Relaxed structures from a DFT study of LiF (Fm-3m); in tension along [100]

They can include metastable forms, forms that only their symmetry keeps from distorting, and reference structures, such as a clean host or a free molecule. Many lattices were held, and may come from another functional.

The crystal (LiF), relaxed in r2SCAN with its tensile strain held at 1% and its other strains free:
{"group": "I4/mmm", "cell": {"a": 2.814, "c": 4.029}, "sites": [["F", "2b", 0, 0, 0.5], ["Li", "2a", 0, 0, 0]]}

The crystal (LiF), relaxed in r2SCAN with its tensile strain held at 2.5% and its other strains free:
{"group": "I4/mmm", "cell": {"a": 2.803, "c": 4.089}, "sites": [["F", "2b", 0, 0, 0.5], ["Li", "2a", 0, 0, 0]]}

The crystal (LiF), relaxed in r2SCAN with its tensile strain held at 5% and its other strains free:
{"group": "I4/mmm", "cell": {"a": 2.788, "c": 4.189}, "sites": [["F", "2b", 0, 0, 0.5], ["Li", "2a", 0, 0, 0]]}

The crystal (LiF), relaxed in r2SCAN with its tensile strain held at 7.5% and its other strains free:
{"group": "I4/mmm", "cell": {"a": 2.775, "c": 4.289}, "sites": [["F", "2b", 0, 0, 0.5], ["Li", "2a", 0, 0, 0]]}

The crystal (LiF), relaxed in r2SCAN with its tensile strain held at 10% and its other strains free:
{"group": "I4/mmm", "cell": {"a": 2.764, "c": 4.388}, "sites": [["F", "2b", 0, 0, 0.5], ["Li", "2a", 0, 0, 0]]}

The crystal (LiF), relaxed in r2SCAN with its tensile strain held at 12.5% and its other strains free:
{"group": "I4/mmm", "cell": {"a": 2.753, "c": 4.488}, "sites": [["F", "2b", 0, 0, 0.5], ["Li", "2a", 0, 0, 0]]}

The crystal (LiF), relaxed in r2SCAN with its tensile strain held at 15% and its other strains free:
{"group": "I4/mmm", "cell": {"a": 2.744, "c": 4.588}, "sites": [["F", "2b", 0, 0, 0.5], ["Li", "2a", 0, 0, 0]]}

The crystal (LiF), relaxed in r2SCAN with its tensile strain held at 20% and its other strains free:
{"group": "I4/mmm", "cell": {"a": 2.73, "c": 4.787}, "sites": [["F", "2b", 0, 0, 0.5], ["Li", "2a", 0, 0, 0]]}

The crystal (LiF), relaxed in r2SCAN with its tensile strain held at 22.5% and its other strains free:
{"group": "I4/mmm", "cell": {"a": 2.724, "c": 4.887}, "sites": [["F", "2b", 0, 0, 0.5], ["Li", "2a", 0, 0, 0]]}

The crystal (LiF), relaxed in r2SCAN with its tensile strain held at 17.5% and its other strains free:
{"group": "I4/mmm", "cell": {"a": 2.736, "c": 4.688}, "sites": [["F", "2b", 0, 0, 0.5], ["Li", "2a", 0, 0, 0]]}

The crystal (LiF), relaxed in PBEsol with its tensile strain held at 1% and its other strains free:
{"group": "I4/mmm", "cell": {"a": 2.827, "c": 4.049}, "sites": [["F", "2b", 0, 0, 0.5], ["Li", "2a", 0, 0, 0]]}

The crystal (LiF), relaxed in PBEsol with its tensile strain held at 2.5% and its other strains free:
{"group": "I4/mmm", "cell": {"a": 2.817, "c": 4.109}, "sites": [["F", "2b", 0, 0, 0.5], ["Li", "2a", 0, 0, 0]]}

The crystal (LiF), relaxed in PBEsol with its tensile strain held at 5% and its other strains free:
{"group": "I4/mmm", "cell": {"a": 2.802, "c": 4.209}, "sites": [["F", "2b", 0, 0, 0.5], ["Li", "2a", 0, 0, 0]]}

The crystal (LiF), relaxed in PBEsol with its tensile strain held at 7.5% and its other strains free:
{"group": "I4/mmm", "cell": {"a": 2.788, "c": 4.309}, "sites": [["F", "2b", 0, 0, 0.5], ["Li", "2a", 0, 0, 0]]}

The crystal (LiF), relaxed in PBEsol with its tensile strain held at 10% and its other strains free:
{"group": "I4/mmm", "cell": {"a": 2.776, "c": 4.409}, "sites": [["F", "2b", 0, 0, 0.5], ["Li", "2a", 0, 0, 0]]}

The crystal (LiF), relaxed in PBEsol with its tensile strain held at 12.5% and its other strains free:
{"group": "I4/mmm", "cell": {"a": 2.765, "c": 4.51}, "sites": [["F", "2b", 0, 0, 0.5], ["Li", "2a", 0, 0, 0]]}

The crystal (LiF), relaxed in PBEsol with its tensile strain held at 15% and its other strains free:
{"group": "I4/mmm", "cell": {"a": 2.756, "c": 4.61}, "sites": [["F", "2b", 0, 0, 0.5], ["Li", "2a", 0, 0, 0]]}

The crystal (LiF), relaxed in PBEsol with its tensile strain held at 20% and its other strains free:
{"group": "I4/mmm", "cell": {"a": 2.739, "c": 4.81}, "sites": [["F", "2b", 0, 0, 0.5], ["Li", "2a", 0, 0, 0]]}

The crystal (LiF), relaxed in PBEsol with its tensile strain held at 22.5% and its other strains free:
{"group": "I4/mmm", "cell": {"a": 2.732, "c": 4.91}, "sites": [["F", "2b", 0, 0, 0.5], ["Li", "2a", 0, 0, 0]]}

The crystal (LiF), relaxed in PBEsol with its tensile strain held at 17.5% and its other strains free:
{"group": "I4/mmm", "cell": {"a": 2.747, "c": 4.71}, "sites": [["F", "2b", 0, 0, 0.5], ["Li", "2a", 0, 0, 0]]}

The crystal (LiF), relaxed in RPBE with its tensile strain held at 1% and its other strains free:
{"group": "I4/mmm", "cell": {"a": 2.927, "c": 4.193}, "sites": [["F", "2b", 0, 0, 0.5], ["Li", "2a", 0, 0, 0]]}

The crystal (LiF), relaxed in RPBE with its tensile strain held at 2.5% and its other strains free:
{"group": "I4/mmm", "cell": {"a": 2.914, "c": 4.255}, "sites": [["F", "2b", 0, 0, 0.5], ["Li", "2a", 0, 0, 0]]}

The crystal (LiF), relaxed in RPBE with its tensile strain held at 5% and its other strains free:
{"group": "I4/mmm", "cell": {"a": 2.894, "c": 4.359}, "sites": [["F", "2b", 0, 0, 0.5], ["Li", "2a", 0, 0, 0]]}

The crystal (LiF), relaxed in RPBE with its tensile strain held at 7.5% and its other strains free:
{"group": "I4/mmm", "cell": {"a": 2.877, "c": 4.463}, "sites": [["F", "2b", 0, 0, 0.5], ["Li", "2a", 0, 0, 0]]}

The crystal (LiF), relaxed in RPBE with its tensile strain held at 10% and its other strains free:
{"group": "I4/mmm", "cell": {"a": 2.863, "c": 4.567}, "sites": [["F", "2b", 0, 0, 0.5], ["Li", "2a", 0, 0, 0]]}

The crystal (LiF), relaxed in RPBE with its tensile strain held at 12.5% and its other strains free:
{"group": "I4/mmm", "cell": {"a": 2.85, "c": 4.671}, "sites": [["F", "2b", 0, 0, 0.5], ["Li", "2a", 0, 0, 0]]}

The crystal (LiF), relaxed in RPBE with its tensile strain held at 11.25% and its other strains free:
{"group": "I4/mmm", "cell": {"a": 2.856, "c": 4.619}, "sites": [["F", "2b", 0, 0, 0.5], ["Li", "2a", 0, 0, 0]]}

The crystal (LiF), relaxed in RPBE with its tensile strain held at 10.63% and its other strains free:
{"group": "I4/mmm", "cell": {"a": 2.859, "c": 4.593}, "sites": [["F", "2b", 0, 0, 0.5], ["Li", "2a", 0, 0, 0]]}

The crystal (LiF), relaxed in RPBE with its tensile strain held at 11.87% and its other strains free:
{"group": "I4/mmm", "cell": {"a": 2.853, "c": 4.644}, "sites": [["F", "2b", 0, 0, 0.5], ["Li", "2a", 0, 0, 0]]}

The crystal (LiF), relaxed in RPBE with its tensile strain held at 13.75% and its other strains free:
{"group": "I4/mmm", "cell": {"a": 2.844, "c": 4.722}, "sites": [["F", "2b", 0, 0, 0.5], ["Li", "2a", 0, 0, 0]]}

The crystal (LiF), relaxed in RPBE with its tensile strain held at 17.5% and its other strains free:
{"group": "I4/mmm", "cell": {"a": 2.828, "c": 4.878}, "sites": [["F", "2b", 0, 0, 0.5], ["Li", "2a", 0, 0, 0]]}

The crystal (LiF), relaxed in RPBE with its tensile strain held at 20% and its other strains free:
{"group": "I4/mmm", "cell": {"a": 2.819, "c": 4.982}, "sites": [["F", "2b", 0, 0, 0.5], ["Li", "2a", 0, 0, 0]]}

The crystal (LiF), relaxed in RPBE with its tensile strain held at 15% and its other strains free:
{"group": "I4/mmm", "cell": {"a": 2.838, "c": 4.774}, "sites": [["F", "2b", 0, 0, 0.5], ["Li", "2a", 0, 0, 0]]}

The crystal (LiF), relaxed in RPBE with its tensile strain held at 14.37% and its other strains free:
{"group": "I4/mmm", "cell": {"a": 2.841, "c": 4.748}, "sites": [["F", "2b", 0, 0, 0.5], ["Li", "2a", 0, 0, 0]]}
